Calculated properties

| formula | case | method | remark | result |
|---|---|---|---|---|
| Ru(CO)4···NH3 precursor complex on the gas-phase oxidative-addition pathway to RuH(NH2)(CO)4 | multiplicity: singlet | ωB97M-V//ωB97X-D3(BJ) | not checked against measurements | ΔH(298 K) relative to separated reactants -93.2 kJ mol⁻¹ |
| XeF2 on fluorinated m-HfO2(001) (7.6 bridging F/nm²) | coverage 0.95 per nm², reacted: split into Xe (unbound) and 2 × F (on Hf), 2 Xe-F bonds opened | r2SCAN+rVV10 | not checked against measurements; one of several forms of this termination; the surface is metastable, as it has a lower form; other products may be lower | reaction energy for chemisorption from the gas, with reaction at the surface (negative = exothermic) -1.63 eV |
| Nb-site Ta at the (11-20) 180° domain boundary in R3c LiNbO3 | Y wall, q = 0, defect at rhombohedral fractional coordinates (0.5, 0.5, 0.5) of the non-polar parent, wall area per defect 82 Å² | LDA on r2SCAN+rVV10 geometries | not checked against measurements | energy barrier for the domain wall to step through the defect in the easier direction 0.122 eV; domain-wall step barrier through the defect, harder direction 0.122 eV; ΔE_barrier for the DW to pass the defect, overall, easier direction 0.168 eV; overall barrier to wall passage through the defect, higher-barrier direction 0.169 eV; domain-wall motion barrier without the defect, for the same wall area 0.141 eV |
| the reaction SiF2I* → SiFI* + F* on Si-terminated CoSi2(111) | - | r2SCAN+rVV10//rev-vdW-DF2 | the same calculation in rev-vdW-DF2 missed its lab check | Ea from the adsorbed reactant 0.54 eV |